According to HSE06, the (001) surface of Y4Ge2N (I4/mmm) (7.5 Å film) (remark: doubtful: it includes the strain energy of another functional's geometry) has a γ$_{surf}$ of 0.91 J/m^2.
At the r²SCAN level, a neutral Mo-on-Pt antisite in Mo3Co2PtAl2 (Pm) (32-atom cell) (remark: doubtful: the cells may be in different spin or electronic states, so their differences needn't come from the stated change) shows an average DOS within approximately ±0.4 eV of the Fermi level of 0.695 states/eV per atom and a total magnetization of the cell of 14.52 μB.
At the HSE06 level, Hg$_{2}$Zn$_{2}$S$_{2}$TeSe (Cm) shows a formation energy referenced to the Cm phases of HgZnSSe and HgZnSTe of 6.897 meV per atom.
At the r2SCAN+SOC level, the (100) facet of RbNa$_{2}$AuO$_{2}$ (Pnnm) (11.2 Å thick film) shows a conduction band minimum below the vacuum level of 1.66 eV.
At the HSE06 level, Pd$_{2}$SeS$_{3}$ (P2$_{1}$) (remark: doubtful: it relaxed to a cell whose proportions differ from the given one's by over 8%) shows a formation energy per atom of -0.42 eV/atom.
According to r²SCAN, MoGeO$_{2}$ (R-3m) has a formation energy per atom of -1.28 eV/atom.
At the r2SCAN+rVV10 level, a neutral vacancy on the Ni sublattice (next to 1 Pt and 7 Si) in PtNi$_{3}$Si$_{5}$ (P3m1) (36-atom supercell, elemental reference states) shows a defect formation energy of 2.10 eV.
At the PBEsol level, the (010) surface of CaAg2GeF8 (Cmmm) (7.6 Å film) shows a valence band maximum below the vacuum level of 6.30 eV.